Computed values

crystal  system  theory  remark  energy relative to the wurtzite phase [meV per formula unit]
zincblende Al0.75Sc0.25N with 6.25% Zr and 2.08% charge-compensating vacancies on the cation sublattice  stress-free, Al32Sc12Zr3N48 SQS supercell, one configuration  r2SCAN meta-GGA  not checked against measurements  134.9
Zn/Ta co-substituted GaN in the layered hexagonal phase, kept flat, with cation-site fractions of 8.33% and 4.17%, respectively  stress-free, Ga42Zn4Ta2N48 SQS supercell, one configuration  r2SCAN meta-GGA  not checked against measurements  420.9
rock salt GaN with O on 12.5% of the anion sites and compensating vacancies on 4.17% of the cation sites  stress-free, Ga46N42O6 cell  r2SCAN meta-GGA  the same calculation in r2SCAN+rVV10 missed its lab check  811.7
B-doped zinc-blende Al0.67Sc0.33N (4.17% of cations replaced)  stress-free, Al30Sc16B2N48 SQS supercell, one configuration  HSE06 on r²SCAN+rVV10 geometries  not checked against measurements  113.6